Simulation summary

AlCr2V3O12 [C2/m]; r2SCAN+U; density 3.96 g/cm³; energy above competing phases 26 meV/atom
trigonal Bi₂CaMg₂ [P3̄m1]; r2SCAN+rVV10; formation energy -0.70 eV per atom
Mg4NiSi [Cmce]; r²SCAN; density 2.57 g/cm³; cohesive energy 2.74 eV/atom; states at Fermi level 0.491 per eV per atom
Cs2WO2Cl4 [Imm2]; r²SCAN; volume 28.9 Å³ per atom